DFT results

According to TASK, interstitial O near the interface of amorphous HfO2 on amorphous In3GaZn2O8 (1.0 Å into the amorphous HfO2 from interface 1, bonded to 1 In + 2 O at charge +2, bonded to 1 Hf + 1 In + 1 Zn at charge -2) (remark: one site in one model; a metastable level in HSE06; the same calculation in HSE06 missed its lab check) has a trap energy E_T − E_V for the 0/-1 transition, with respect to the a-In₃GaZn₂O₈ valence band of 0.66 eV.
At the HSE06 on r2SCAN+rVV10 geometries level, polar orthorhombic (Pca21) ZrO2 with Sn on 6.25% of the cation sites ((001) film at -2% biaxial strain, one quasi-random Zr30Sn2O64 cell, lowest unconstrained path found for polarization reversal in 32 formula units) shows a calculated band gap (at the transition state) of 5.45 eV.